Computed values

Q: What does r²SCAN+rVV10 give for the reaction Zr-O-H* + ZrCl4 → Zr-O-ZrCl3* + HCl (next cycle's ligand exchange; following O-H* + ZrCl4 → O-ZrCl3* + HCl and then O-ZrCl3* + H2O → O-ZrCl2(OH)* + HCl and then O-ZrCl2(OH)* + H2O → O-ZrCl(OH)2* + HCl and then O-ZrCl(OH)2* + H2O → O-Zr(OH)3* + HCl; the grafted Zr is bonded to one O and one OH of the surface) on (101) face of α-cristobalite (SiO2) bearing 4.9 single silanols (≡Si–OH) per square nanometre (1.63 nm² surface cell) (remark: this method missed its lab check on barriers; a lower path may exist)?
A: The transition-state energy above the adsorbed reactants is 1.17 eV, the transition-state energy relative to the separated reactants is -0.81 eV, the E(TS) − E(adsorbed products) is 0.02 eV and the overall kinetic barrier (largest E_later − E_earlier over all pairs of states, counting desorption) is 1.52 eV.

Q: What does HSE06-D3(BJ)//r²SCAN+rVV10 give for the reaction Ge-H* + SiH2Cl2 → Ge-SiH2Cl* + HCl (ligand exchange on a hydrogen-ended surface) on Ge(100)-2×1 with both atoms of every dimer capped by a single H (surface cell area 1.28 nm²) (remark: not checked against measurements)?
A: The transition-state energy relative to the adsorbed state is 1.69 eV, the transition-state energy relative to the separated reactants is 1.25 eV, the reverse activation barrier measured from the adsorbed final state is 1.19 eV and the overall kinetic barrier for reaction and desorption (largest cumulative climb between any state and a later one) is 1.69 eV.

Q: What does r²SCAN+rVV10 give for the etch step (*Si)3SiCl + H2O(g) → (*Si)3Si(OH) + HCl(g) (H2O replacing Cl) on Si(111) with a monolayer of Cl (one on each outermost Si atom) (1.15 nm² supercell) (remark: this method missed its lab check on barriers)?
A: The intrinsic activation barrier (referenced to the adsorbed reactants) is 1.09 eV, the transition-state energy relative to the separated reactants is 0.95 eV, the E(TS) − E(adsorbed products) is 1.12 eV and the overall barrier height (greatest energy of any state above any preceding one, desorption steps included) is 1.09 eV.

Q: What does r²SCAN+rVV10 give for the etch step HBr(g) → Br (on 1 Si) + H (on 1 N) (HBr splitting its H-Br bond, starting over Si and N) on clean (10-10) face of beta-Si3N4 (1.32 nm² supercell) (remark: not checked against measurements)?
A: The intrinsic activation barrier (referenced to the adsorbed reactants) is 0.26 eV, the transition-state energy relative to the separated reactants is -0.44 eV and the reverse barrier is 1.62 eV.